Calculated properties

1. Ca5Sn3H (space group Fmmm, No. 69), neutral V(Ca) (4-fold site), 36-atom simulation cell, with respect to the elemental phases: r²SCAN E_f 2.70 eV
2. Ir2ZnAl (space group P4/mmm, No. 123), neutral Al(Zn), 32-atom simulation cell, with respect to the elemental phases: r²SCAN E_f -1.81 eV
3. Sr2ScO3Cl (space group P4/nmm, No. 129), neutral V(Cl), 28-atom simulation cell, with respect to the elemental phases: r²SCAN E_f 4.87 eV
4. In5Al2P4Sb3 (space group Cm, No. 8), neutral Sb(In) (site 1 of 5), 42-atom simulation cell, with respect to the elemental phases: PET-MAD-S 1.6 (machine-learned potential) E_f 1.55 eV
5. Ti6ZnBi (space group P-6m2, No. 187), neutral V(Ti) (site 1 of 2), 24-atom simulation cell, with respect to the elemental phases: MACE-MPA-0 (machine-learned potential) E_f 1.37 eV
6. ordered Ga0.5Al0.5P (space group P3m1, No. 156), neutral Al(Ga) (site 3 of 4), 48-atom simulation cell, with respect to the elemental phases: GGA-PBEsol E_f -0.34 eV
7. Pt2AgTe3 (space group P-3m1), neutral Te vacancy, 36-atom cell, from the pure elements: GGA-PBEsol E_f 2.58 eV
8. TiNb3CN3 (space group Pm-3m), neutral C vacancy, 32-atom cell, from the pure elements: SevenNet-l3i5 (machine-learned potential) E_f -0.72 eV
9. Y2Sc3AlN6 (space group Pm, No. 6), neutral V(Y) (site 1 of 2), 24-atom simulation cell, with respect to the elemental phases: r²SCAN E_f 8.86 eV
10. SrPb2Ti3O9 (space group Pm), neutral Ti vacancy (site 2 of 3), 30-atom cell, from the pure elements: r²SCAN E_f 12.43 eV
11. YPd2Si (space group P6_3/mmc, No. 194), neutral V(Si), 32-atom simulation cell, with respect to the elemental phases: LDA (remark: doubtful: it includes the strain energy of another functional's geometry) E_f 2.81 eV
12. Ni2CuAl5 (space group R3m), neutral Al vacancy (site 2 of 5), 32-atom cell, from the pure elements: r²SCAN+rVV10 E_f 0.92 eV